Calculated properties

At the r2SCAN + SOC level, Bi4Te5S in Cm, No. 8 (remark: The undoped crystal's own electrons and holes change the coefficient by 10 μV/K or more up to 10¹⁹ per cm³ at 300 K, up to 10²⁰ at 600 K and up to 10²⁰ at 900 K, and the second set's often at heavier doping and lower temperature too. Those values, of which some even have their sign reversed, hang on the gap, and on giving electrons and holes the same relaxation time. r2SCAN usually makes a gap too narrow. HSE06 gives these bands a gap of 0.04 eV) shows a 300 K thermoelectric power (TEP) without doping of -11 uV/K, a 600 K thermoelectric power (TEP) without doping of -6 uV/K and a 900 K thermoelectric power (TEP) without doping of -7 uV/K. At the r2SCAN level, Al2BiSbO8 in Cmmm, No. 65 shows a single-axis rms displacement u_rms (Bi, 298 K) of 0.053 Å, a single-axis rms displacement u_rms (Al, 298 K) of 0.060 Å, a single-axis rms displacement u_rms (Sb, 298 K) of 0.049 Å and a single-axis rms displacement u_rms (O, 298 K) of 0.069 Å.